{"compound": "Co2TiSn", "space_group": "P4/mmm", "system": "(102) surface, slab: large", "method": "learned potential, on a structure that it relaxed and DFT didn't", "E_ads(H) from an ML potential on its own relaxed geometry without DFT relaxation [eV]": -0.94, "E_ads(N) from an ML potential on its own relaxed geometry without DFT relaxation [eV]": -1.48, "E_ads(H) − E_ads(N) from an MLIP (MLIP-relaxed structure, no DFT relaxation) [eV]": 0.54}